Simulation summary

At the HSE06 level, Zn on In's site next to Zr on In's site in bixbyite In2O3 (space group Ia-3) (charge +1, spin 1/2, on the In site with 6 O at a mean 2.19 Å and the In site with 6 O at a mean 2.19 Å, about C1 symmetry, nucleus: In with 6 O at 2.14 to 2.27 Å, 2.27 Å from the atom with the most spin) (remark: the isotropic part lacks core polarization) shows a smallest-magnitude principal component of the indium-115 hyperfine interaction of -53.3 MHz, a principal ¹¹⁵In hyperfine coupling constant of intermediate magnitude of -55.2 MHz and a principal ¹¹⁵In hyperfine coupling constant of largest magnitude of -59.8 MHz.